First-principles data

When Zr2HfSn2Se10 (space group P3m1) is calculated with rev-vdW-DF2, the volume is 25.6 Å³ per atom.

When Pb3SnCd2Te6 (space group P-3m1) (P-3m1 order with 17% unlike pairs) is calculated with GGA-PBEsol, the DOS near EF (about ±0.4 eV) is 0.152 states/eV per atom and the relative energy E_rel (reference: P3m1 ordering) is 0.014 meV/atom.

When BaAuSn (space group Pnma) is calculated with HSE (remark: doubtful: it includes the strain energy of another functional's geometry), the relative energy vs. the P-6m2 polymorph is 22.53 meV/atom.

We ran SevenNet-l3i5 (machine-learned potential) on RuAuNi4Si6 (space group Pmm2) and found that its lowest Γ-point phonon frequency excluding acoustic modes (imaginary reported as negative) is 29.76 cm⁻¹.

We ran WC on LaVSe4 (space group I41/a) and found that its volume is 26.3 Å³ per atom.

When Mg2Ag3PdAl4 (space group P1) (+0.8% uniaxial strain along [100]) is calculated with r²SCAN, the unit cell dimension a is 5.333 angstrom, the b-axis length is 5.294 angstrom, the cell length c is 6.946 angstrom, the density ρ is 5.707 g/cc, the avg. NN distance rNN is 2.655 angstrom and the min. Pd–1NN distance is 2.514 angstrom.

When TaTi5C4 (space group P3m1) is calculated with vdW-DF-C09, the DOS near EF (about ±0.2 eV) is 0.531 states/eV per atom, the degree of spin polarisation around EF is 10.96 % and the largest local spin magnetic moment μ_spin is 0.209 μ_B.

When AsCl5 (space group P63/mmc) is calculated with PBE0, the calculated Eg^dir is 3.474 eV.